Computed values

When LaGdY10 (Cm) is calculated with PBEsol, the mean separation ⟨d⟩ between gadolinium and its 12 closest neighbors is 3.550 Å and the mean separation ⟨d⟩ between lanthanum and its 12 closest neighbors is 3.555 Å.